compound  space group  case  method  lowest optical phonon frequency at Γ (imaginary shown as negative) [cm^-1]
Al₃GaN₃P  Cm  -  r2SCAN  148.2
W-Nb compound W₂Nb  Cmcm  +1.2% biaxial strain in the (100) plane  r2SCAN  122.3